{"formula": "MnFe3Ni", "sg": "I4mm", "case": "(110) surface, 5.9 Å film", "xc": "HSE06", "calculated band gap [eV]": 0.00}
{"formula": "triclinic Ba6Ni2O7Si", "sg": "#1", "case": "far pair", "xc": "HSE06", "calculated widest gap near the Fermi level [eV]": 1.436, "calculated gap between filled and empty levels [eV]": 1.436, "net spin moment of the cell [μB]": 6, "largest spin moment on one atom [μB]": 1.532, "interaction energy of the pair (negative for attraction) [eV]": -4.766}
{"formula": "orthorhombic AlIn3N8Sc4", "sg": "#25", "case": "phosphorus dopant on a nitrogen site (site 3 of 6), 1 in 16", "xc": "SevenNet-l3i5 (machine-learned potential)", "substitution energy [eV]": 2.16}
{"formula": "hexagonal InZr5", "sg": "#189", "case": "molybdenum dopant on a zirconium site (next to 2 In and 10 Zr), 1 in 30", "xc": "rev-vdW-DF2", "remark": "doubtful: it includes the strain energy of another functional's geometry", "substitution energy [eV]": 0.88}